Computed values

| compound | symmetry | case | theory | remark | result | measured |
|---|---|---|---|---|---|---|
| La3NTe3 | I4132 | (100) surface | r2SCAN | perhaps lowered by a distortion | surface energy γ 0.11 J/m^2 | - |
| Au1 Pd5 Sn2 | Immm, #71 | - | r2SCAN | - | shear modulus μ 44 GPa; Young's modulus 122 GPa | - |
| lanthanum orthoferrite (LaFeO3) | - | - | HSE06 | - | calculated direct band gap 3.66 eV | - |
| F1 Ga1 H1 P1 | P-3m1, #164 | - | G₀W₀@r2SCAN | - | calculated G0W0 band gap 3.59 eV | - |
| Al17 H3 P18 | R3m, #160 | - | r2SCAN | - | volume 19.7 A^3/atom | - |
| Lu2 N1 Nb3 | P4/nmm, #129 | - | r2SCAN | - | D_calc 9.85 g/cc; ΔE vs. competing phases 59 meV atom⁻¹; E_coh 6.09 eV/atom; D(E_F) 0.94 per eV per atom | - |
| Be1 Ga23 Nb5 O48 P1 | P1, #1 | - | r2SCAN | the magnetic order is undecided | largest local moment 0.20 μ_B; μ_0M 0.01 T; ferromagnetic stabilization energy relative to the lowest competing magnetic order 0.0 meV per magnetic atom | - |
| Ca3 Mg1 Te4 | I4/mmm, #139 | - | r2SCAN+rVV10 | - | formation enthalpy -1.66 eV/atom | - |
| Fe2 O8 Ti3 | P43212, #96 | ion: Li, by: interstitial, directions: 1 | a learned potential (on structures that it relaxed and DFT didn't) | - | MLIP migration barrier of interstitial Li along the lowest-energy path 1.85 eV | - |
| (10-1) Br5 Ir1 Sn1 surface | P21, #4 | - | r2SCAN | - | surface energy γ 0.03 J/m^2 | - |
| CsC9 | C2/m | - | r2SCAN | - | D_calc 2.79 g/cc; ΔE vs. competing phases -1 meV atom⁻¹; E_coh 6.99 eV/atom; D(E_F) 0.19 per eV per atom | - |
| Ba1 Hf1 Se3 | Pnma, #62 | - | r2SCAN+rVV10 | - | formation enthalpy -1.94 eV/atom | - |
| Al2 Y1 | P63/mmc, #194 | - | r2SCAN | - | volume 20.2 A^3/atom | - |
| (110) S4 Sn1 Zn2 surface | I-4, #82 | - | r2SCAN | - | surface energy γ 0.74 J/m^2 | - |
| (110) Cu1 Ge2 N3 surface | Cmc21, #36 | - | PET-MAD, on structures that it relaxed and DFT didn't | on (110), with the saddle 1.41 eV below the gas | activation energy for dissociative chemisorption of NH3(g) (ML potential energies and geometries) 0.00 eV | - |
| Ga2 Mn1 Ru1 | I4/mmm, #139 | - | r2SCAN | - | D_calc 8.79 g/cc; E_coh 4.12 eV/atom; D(E_F) 0.284 per eV per atom | - |
| AlWO3(OH)3 | P63 | - | r2SCAN+rVV10 | - | shear modulus μ 24 GPa; Young's modulus 63 GPa | - |
| Al16 Li16 Se39 Zn8 | P1, #1 | - | r2SCAN+rVV10 | - | D_calc 3.81 g/cc; ΔE vs. competing phases 39 meV atom⁻¹; E_coh 3.71 eV/atom | - |
| Li1 Ru1 Sc1 Te1 | F-43m, #216 | - | r2SCAN | - | D_calc 6.55 g/cc; E_coh 3.85 eV/atom; D(E_F) 0.235 per eV per atom | - |
| Bi1 Li3 O6 Zn2 | Fddd, #70 | - | r2SCAN+rVV10 | - | D_calc 6.36 g/cc; ΔE vs. competing phases 12 meV atom⁻¹; E_coh 4.01 eV/atom | - |
| (10-11) B2 Cu1 Pt4 surface | P-3m1, #164 | - | r2SCAN | - | vacuum work function 5.10 eV | - |
| VWHg | Pbcm | - | r2SCAN | - | volume 17.2 A^3/atom | - |
| RbAlTe2 | I4/mcm | - | r2SCAN+rVV10 | - | D_calc 4.53 g/cc; ΔE vs. competing phases -86 meV atom⁻¹; E_coh 3.36 eV/atom | - |
| Pd7 Tl1 | P4/mmm, #123 | - | r2SCAN | - | D_calc 12.55 g/cc; ΔE vs. competing phases 12 meV atom⁻¹; E_coh 3.96 eV/atom; D(E_F) 1.12 per eV per atom | - |
| Lu4 O12 Zr3 | P-1, #2 | - | r2SCAN | - | D_calc 7.95 g/cc; ΔE vs. competing phases -20 meV atom⁻¹; E_coh 7.39 eV/atom | - |
| Cd2 P1 Rh3 | P4132, #213 | - | r2SCAN | - | formation enthalpy -0.50 eV/atom | - |
| Gd15 O24 Pb1 | R-3, #148 | - | r2SCAN | - | volume 15.8 A^3/atom | - |
| O3 P2 | P21, #4 | - | HSE06+D3 | - | calculated direct band gap 1.83 eV; D_calc 2.74 g/cc; ΔE vs. competing phases 45 meV atom⁻¹ | O3 P2 (monoclinic, P21/m): density 2.135 g/cm³ |
| Ag4 Cd6 In7 Li3 S20 | I-4, #82 | - | r2SCAN | - | shear modulus μ 16 GPa; Young's modulus 43 GPa | - |
| C2 Ta1 U1 | P63/mmc, #194 | neutral carbon vacancy defect, μ_C at the C-rich limit | r2SCAN | - | defect formation energy 1.84 eV | - |
| Be13 C5 N2 | C2, #5 | - | r2SCANh | - | calculated direct band gap 2.43 eV; D_calc 2.54 g/cc; ΔE vs. competing phases 31 meV atom⁻¹ | - |
| Cs7 Mo3 O13 | P-1, #2 | - | r2SCAN+U | the magnetic order is undecided | net magnetic moment μ 0.04 Bohr magnetons per atom | - |